DFT results

Within r2SCAN meta-GGA, an O atom (bonded to 2 Ga and 1 Zn; 3.12 Å from the defect) at an O vacancy holding one H (charge -1; as H on metal; the missing O was bonded to 2 Ga and 1 Zn; nearest metals Ga at 1.6 Å, Zn at 1.7 Å, Ga at 2.1 Å, Ga at 3.1 Å and Zn at 3.5 Å) in a-InGaZnO₄ (cooling rate 3 K/ps) (remark: not checked against measurements; a learned potential made the glass; it may ionize in a larger cell; metals trap two of the electrons, and in HSE06 such forms are almost never as stable as charge +1; without the cell's charged background, about 0.2 eV higher per unit of positive charge; with the core hole its sign may differ) is found to have an O 1s BE shift (initial state only) vs. mean O BE of the defect-free film of 0.00 eV and a defect-induced initial-state shift in the O 1s binding energy of the same atom of -0.03 eV.

Within r2SCAN meta-GGA, an O atom (bonded to 4 In; 3.54 Å from the defect) at interstitial H (charge -1; as a hydroxyl; nearest metals In at 2.7 Å, In at 2.8 Å, In at 2.9 Å, In at 3.0 Å and In at 3.1 Å) in amorphous-phase In₂O₃ (remark: not checked against measurements; a learned potential made the glass; it may ionize in a larger cell; metals trap two of the electrons, and in HSE06 such forms are almost never as stable as charge +1; without the cell's charged background, about 0.2 eV higher per unit of positive charge; with the core hole its sign may differ) is found to have an O 1s BE shift (initial state only) vs. mean O BE of the defect-free film of -0.24 eV and a defect-induced initial-state shift in the O 1s binding energy of the same atom of -0.27 eV.

An O atom (bonded to 1 In, 1 Ga and 1 Zn; 3.70 Å from the defect) at an O vacancy holding one H (charge -1; as H on metal; the missing O was bonded to 4 In; nearest metals In at 1.9 Å, In at 2.0 Å, In at 2.3 Å, In at 2.3 Å and Ga at 3.5 Å) in In-Ga-Zn oxide (amorphous, 3:1:2 metal atomic ratio) was studied in r2SCAN meta-GGA (remark: not checked against measurements; a learned potential made the glass; metals trap two of the electrons, and in HSE06 such forms are almost never as stable as charge +1; without the cell's charged background, about 0.2 eV higher per unit of positive charge; with the core hole its sign may differ), where its O 1s BE shift (initial state only) vs. mean O BE of the defect-free film equals -0.34 eV and its defect-induced initial-state shift in the O 1s binding energy of the same atom equals -0.19 eV.

Within r2SCAN meta-GGA, an O atom (bonded to 2 In and 1 Ga; 2.46 Å from the defect) at interstitial H (charge -1; as a hydroxyl; nearest metals Zn at 2.4 Å, Zn at 2.5 Å, In at 2.6 Å, In at 2.8 Å and In at 3.0 Å) in In-Ga-Zn oxide (amorphous, 2:1:1 metal atomic ratio) (remark: not checked against measurements; a learned potential made the glass; metals trap two of the electrons, and in HSE06 such forms are almost never as stable as charge +1; without the cell's charged background, about 0.2 eV higher per unit of positive charge; with the core hole its sign may differ) is found to have an O 1s BE shift (initial state only) vs. mean O BE of the defect-free film of -0.44 eV and a defect-induced initial-state shift in the O 1s binding energy of the same atom of -0.18 eV.

Within r2SCAN meta-GGA, an O atom (bonded to 2 In and 1 Ga; 2.66 Å from the defect) at an O vacancy holding one H (charge +1; as H on metal; the missing O was bonded to 3 In and 1 Ga; nearest metals Ga at 1.8 Å, In at 2.2 Å, In at 2.3 Å, In at 2.3 Å and In at 3.4 Å) in In-Ga-Zn oxide (amorphous, 5:1:3 metal atomic ratio) (remark: not checked against measurements; a learned potential made the glass; without the cell's charged background, about 0.2 eV higher per unit of positive charge; with the core hole its sign may differ) is found to have an O 1s BE shift (initial state only) vs. mean O BE of the defect-free film of 0.04 eV and a defect-induced initial-state shift in the O 1s binding energy of the same atom of 0.09 eV.

An O atom (bonded to 3 In; 3.02 Å from the defect) at an O vacancy holding one H (charge +1; as H on metal; the missing O was bonded to 2 In and 1 Ga; nearest metals Ga at 2.0 Å, In at 2.4 Å, In at 2.7 Å, In at 3.1 Å and In at 3.3 Å) in In-Ga-Zn oxide (amorphous, 10:1:1 metal atomic ratio) was studied in r2SCAN meta-GGA (remark: not checked against measurements; a learned potential made the glass; without the cell's charged background, about 0.2 eV higher per unit of positive charge; with the core hole its sign may differ), where its O 1s BE shift (initial state only) vs. mean O BE of the defect-free film equals 0.31 eV and its defect-induced initial-state shift in the O 1s binding energy of the same atom equals 0.29 eV.